ScTi5N4 (C2/m), (11-2) surface, ending in ScTi5N4 over ScTi5N4
functional: r2SCAN
surface energy σ: 1.7 J/m²

(01-12)-oriented B2CoO6Sn surface (#148), half a plane of O termination above half a plane of B2O2, half a plane of O and CoSn
functional: r²SCAN+U
surface energy σ: 1.0 J/m²